DFT results

Q: What does DFT (PBE) give for WP₂ (No. 205)?
A: The formation enthalpy is 0.4 eV atom⁻¹.

Q: What does PET-OMAD-S (machine-learned potential) give for TaNbN2 (Amm2) (Amm2 order with 42% unlike pairs)?
A: The formation enthalpy is -1.4 eV atom⁻¹.

Q: What does MACE-MPA-0 (machine-learned potential) give for Cd₅S₃Se₂ (No. 160)?
A: The formation enthalpy is -0.6 eV atom⁻¹.

Q: What does SCAN give for In₅AlP₄As₂ (No. 156) (remark: doubtful: it includes the strain energy of another functional's geometry)?
A: The formation enthalpy is -0.4 eV atom⁻¹.

Q: What does DFT (PBE) give for Al₃NPAs (No. 156)?
A: The formation enthalpy is -0.5 eV atom⁻¹.

Q: What does DFT-LDA give for Si₄Sb₃Br₃ (No. 11) (remark: doubtful: it includes the strain energy of another functional's geometry)?
A: The formation enthalpy is -0.1 eV atom⁻¹.

Task: estimate the rSCAN result for Sn₄HfGe₃ (No. 156) (remark: doubtful: it includes the strain energy of another functional's geometry).
Answer: formation enthalpy 0.2 eV atom⁻¹

Measurements on ZrO2 (phase not stated) find a formation enthalpy of -1080 kJ/mol (298 K).
Task: estimate the SevenNet-0 (machine-learned potential) result for t-ZrO₂.
Answer: formation enthalpy -3.3 eV atom⁻¹